formula, space group, case, method, surface energy [J m-2]
orthorhombic Y11Fe12C18, Pmm2, (001) slab, r2SCAN, 1.1
GdIr3O6, C2/m, (001) surface, r2SCAN, 1.2